DFT results

Task: estimate the GGA-PBEsol result for HgSb₂F₈ (space group #12).
Answer: CBM effective mass 1.60 m0

Task: estimate the SCAN result for Hf3TiN4 (space group P4/mmm).
Answer: computed band gap E_g 0.0 eV